Simulation summary

crystal  symmetry  functional  result
NiFe2(PO4)2  P2_1/c, #14  r2SCAN+U  mean spins with what they induce (Ni) 2 μB; mean spins with what they induce (Fe) 4 μB
Ni2PdZn8  C2/m, #12  r²SCAN  nearest neighbours (Ni–Zn) 2.50 Å; nearest neighbours (Zn–Zn) 2.55 Å; nearest neighbours (Pd–Zn) 2.67 Å
RuAl5  P-62m, #189  r²SCAN  unscreened plasma energy of free electrons 4.18 eV; least unscreened plasma energy over polarisations 3.98 eV; lowest plasmon 18.40 eV; sunlight absorbed by an opaque piece 43 %; daylight through a 10 nm film 9 %; width of hyperbolic range 0.00 eV
Sc2Co2Al  Immm, #71  r²SCAN  formation energy -0.37 eV/atom